DFT results

Formula; Symmetry; Method; Remark; Mixing enthalpy with respect to I4/mmm CaZn2Al2 and I4/mmm CaZn2Ga2 [meV atom⁻¹]
Ca2Zn4AlGa3 intermetallic; C222, No. 21; optB86b-vdW; doubtful: it includes the strain energy of another functional's geometry; -0.260
CaZn2AlGa intermetallic; F222, No. 22; optB86b-vdW; doubtful: it includes the strain energy of another functional's geometry; -1.032